wurtzite CdS (space group P63mc), -2.4% biaxial strain in the (0001) plane by WC => energy relative to the unstrained structure 8.752 meV per atom, mean in-plane stress (negative in compression) -2.351 GPa
CdSnO3 (space group R32), +3% biaxial strain in the (0001) plane by PBE+D3(BJ) => energy relative to the unstrained structure 20.57 meV per atom, mean in-plane stress (negative in compression) 7.988 GPa
Sn3Si2 (space group Cm, no. 8), -2% isotropic strain within the (001) plane by GFN1-xTB (tight binding) => energy relative to the unstrained structure 3.204 meV per atom, mean in-plane stress (negative in compression) -0.511 GPa
SnPbSi6 (space group R3m, no. 160), -0.5% isotropic strain within the (0001) plane by optB88-vdW => energy relative to the unstrained structure 0.575 meV per atom, mean in-plane stress (negative in compression) -0.772 GPa
KH2PO3Te (space group Cm, no. 8), uniaxial strain ε = -1.2% along [010] by SCAN => energy relative to the unstrained structure 0.366 meV per atom, stress along the uniaxial loading direction (positive for tension) -0.529 GPa
WMoS3Se (space group P3m1, no. 156), +1.5% isotropic strain within the (0001) plane by MACE-MPA-0+D3(BJ) (machine-learned potential) => energy relative to the unstrained structure 7.292 meV per atom, mean in-plane stress (negative in compression) 4.112 GPa
La2Ni4Zn3Ge3 (space group P6/mmm), +2.4% biaxial strain in the (0001) plane, other dimensions held by SevenNet-0 (machine-learned potential) => energy relative to the unstrained structure 15.04 meV per atom, mean in-plane stress (negative in compression) 5.523 GPa
FeCoNi (space group P3m1, no. 156), uniaxial ε_[0001] = +3%, ε_⊥ = 0 by MEAM (force field) => energy relative to the unstrained structure 9.880 meV per atom, stress along the uniaxial loading direction (positive for tension) 9.018 GPa
In3PAsSb (space group Cm, no. 8), uniaxial strain ε = +3% along [100] by DFT-r2SCAN => energy relative to the unstrained structure 7.016 meV per atom, stress along the uniaxial loading direction (positive for tension) 2.537 GPa
AlBN2 (space group Cm, no. 8), uniaxial strain ε = +1.5% along [010] by CHGNet 0.3.0 (machine-learned potential) => energy relative to the unstrained structure 2.322 meV per atom, stress along the uniaxial loading direction (positive for tension) 5.724 GPa
kesterite Cu2ZnSnSe4 (space group I-4), +3% biaxial strain in the (100) plane, other dimensions held by DFT-PBEsol => energy relative to the unstrained structure 16.29 meV per atom, mean in-plane stress (negative in compression) 3.708 GPa
Mg6SeTe5 (space group Cmmm, no. 65), +0.8% isotropic strain within the (001) plane by MACE-MPA-0 (machine-learned potential) => energy relative to the unstrained structure 0.731 meV per atom, mean in-plane stress (negative in compression) 0.555 GPa
Pt4GeSi3 (space group Pm, no. 6), uniaxial ε_[100] = +2.4%, ε_⊥ = 0 by PET-OMat-S (machine-learned potential) => energy relative to the unstrained structure 5.350 meV per atom, stress along the uniaxial loading direction (positive for tension) 4.328 GPa
Zr3Ti2N5 (space group C2/m, no. 12), shear strain of +2.25% between the [001] and [010] directions by MACE-MPA-0 (machine-learned potential) => energy relative to the unstrained structure 2.446 meV per atom, stress in shear 3.104 GPa
LaYCuO4 (space group Aem2, no. 39), -2.4% isotropic strain within the (010) plane by MACE-MPA-0 (machine-learned potential) => energy relative to the unstrained structure 11.12 meV per atom, mean in-plane stress (negative in compression) -5.667 GPa
W4MoCAs4 (space group P3m1), -1.5% biaxial strain in the (11-20) plane by PET-MAD-S 1.6 (machine-learned potential) => energy relative to the unstrained structure 8.452 meV per atom, mean in-plane stress (negative in compression) -6.010 GPa
Co4GeSi3 (space group R3, no. 146), -1.2% isotropic strain within the (10-10) plane by GFN1-xTB (tight binding) => energy relative to the unstrained structure 3.012 meV per atom, mean in-plane stress (negative in compression) -3.556 GPa
eta2-AlCu (space group C2/m, no. 12), uniaxial strain ε = +4.5% along [001] by MACE-MPA-0 (machine-learned potential) => energy relative to the unstrained structure 11.15 meV per atom, stress along the uniaxial loading direction (positive for tension) 5.372 GPa
HgZnS2 (space group R3m), -1.6% biaxial strain in the (11-20) plane by DFT-PBE => energy relative to the unstrained structure 3.854 meV per atom, mean in-plane stress (negative in compression) -1.649 GPa
thortveitite-type In2Ge2O7, uniaxial strain ε = -0.5% along [001] by DFT-PBEsol => energy relative to the unstrained structure 0.140 meV per atom, stress along the uniaxial loading direction (positive for tension) -0.662 GPa
Pb5Sn5S6Te4 (space group Cm, no. 8), +2.4% isotropic strain within the (100) plane by DFT-PBEsol => energy relative to the unstrained structure 9.795 meV per atom, mean in-plane stress (negative in compression) 2.200 GPa
CuAlCr4S8 (space group F-43m, no. 216), -0.5% isotropic strain within the (111) plane by MACE-MPA-0 (machine-learned potential) => energy relative to the unstrained structure 0.453 meV per atom, mean in-plane stress (negative in compression) -0.829 GPa
barium monoferrite (BaFe2S4) (space group I4/m), +1% uniaxial strain along [100] by CHGNet 0.3.0 (machine-learned potential) => energy relative to the unstrained structure 0.031 meV per atom, stress along the uniaxial loading direction (positive for tension) 0.035 GPa
1T-PdTe2, -1% isotropic strain within the (0001) plane by PET-OMAD-S (machine-learned potential) => energy relative to the unstrained structure 1.736 meV per atom, mean in-plane stress (negative in compression) -1.183 GPa
rock-salt TiN (space group Fm-3m), +0.75% biaxial strain in the (110) plane by MEAM (force field) => energy relative to the unstrained structure 2.154 meV per atom, mean in-plane stress (negative in compression) 4.758 GPa
PtPdNi2Ge4 (space group Pm), +2.25% biaxial strain in the (001) plane by MACE-MPA-0 (machine-learned potential) => energy relative to the unstrained structure 7.700 meV per atom, mean in-plane stress (negative in compression) 3.481 GPa
AgAsO2 (space group C2, no. 5), uniaxial strain ε = +0.5% along [001] by PET-OMat-S (machine-learned potential) => energy relative to the unstrained structure 0.055 meV per atom, stress along the uniaxial loading direction (positive for tension) 0.209 GPa
K3NaCr2O8 (space group P-3m1, no. 164), uniaxial strain ε = -1% along [0001] by DFT-PBE => energy relative to the unstrained structure 0.374 meV per atom, stress along the uniaxial loading direction (positive for tension) -0.648 GPa
α-quartz GeO2 (space group P3221), +3% biaxial strain in the (0001) plane, other dimensions held by SevenNet-0 (machine-learned potential) => energy relative to the unstrained structure 5.514 meV per atom, mean in-plane stress (negative in compression) 1.956 GPa
ZrTiP2Cl2, sheet, +0.5% biaxial strain in its plane by DFT-PBEsol => energy relative to the unstrained structure 0.443 meV per atom, mean in-plane stress (σ_xx + σ_yy)/2 (negative in compression) 0.627 N/m
Zn2InAlO5 (space group P63/mmc, no. 194), +1% isotropic strain within the (0001) plane by DFT-PBEsol => energy relative to the unstrained structure 1.851 meV per atom, mean in-plane stress (negative in compression) 2.630 GPa
TaNbP2 (space group Imm2, no. 44), (001) in-plane biaxial strain of +1.6%, no out-of-plane cell relaxation by DFT-PBE => energy relative to the unstrained structure 11.94 meV per atom, mean in-plane stress (negative in compression) 7.414 GPa